First-principles data

## gas-phase dissociative ionization e⁻ + Se(OH)(OMe) → Se(OMe)⁺ + OH + 2 e⁻
ωB97M-V//ωB97X-D3(BJ) results
remark: not checked against measurements
thermochemical threshold energy at 0 K: 11.58 eV

## gas-phase dissociation SnCl4(SMe2) → SnCl3(SMe2) + Cl
B2GP-PLYP-D3(BJ)//ωB97X-D3(BJ) results
remark: not checked against measurements
bond dissociation energy at 0 K: 3.34 eV

## Si0.5Ge0.5(100)-(2×1), with one H on each dimer atom, etch step (*Si)2GeF2 + HF(g) + H2O(g) → (*Si)GeF3 + *SiH + H2O(g) (HF breaking the Ge-Si back bond, with H2O as the proton's relay; once the site has reacted with 1 HF), at a site where one Ge atom starts bonded to F at 1.74, F at 1.76, Si at 2.39, Si at 2.39 Å, 1.22 nm² cell
ωB97M-V//r2SCAN+rVV10 with a CCSD(T) cluster correction results
remark: r2SCAN+rVV10 missed its lab check on barriers; a lower path may exist; one random arrangement of the alloy
activation barrier (from the adsorbed state): 2.31 eV
transition-state energy (relative to the separated reactants): 1.44 eV
reverse barrier (from the adsorbed products): 1.78 eV

## indium gallium zinc oxide in P2/m, defect pair of a substitutional W impurity at the In site and interstitial O (W$_{\mathrm{In}}$–O$_{\mathrm{i}}$), Ga and Zn ordered in rows, charge +3, on the In site with 6 O at 2.17 to 2.23 Å and the O site with 1 Ga at 1.94 Å and 3 In at 2.21 to 2.23 Å
r²SCAN results
remark: such values missed their lab check
initial-state O 1s binding-energy shift from the perfect crystal (one atom 2.8 Å from the defect's centre): 1.80 eV
initial-state O 1s binding-energy shift from the perfect crystal (one atom 3.1 Å from the defect's centre): 1.57 eV
initial-state O 1s binding-energy shift from the perfect crystal (one atom 3.2 Å from the defect's centre): 0.88 eV
initial-state O 1s binding-energy shift from the perfect crystal (one atom 4.1 Å from the defect's centre): 0.72 eV
initial-state O 1s binding-energy shift from the perfect crystal (one atom 5.9 Å from the defect's centre): 1.28 eV
initial-state O 1s binding-energy shift from the perfect crystal (one atom 6.0 Å from the defect's centre): 1.37 eV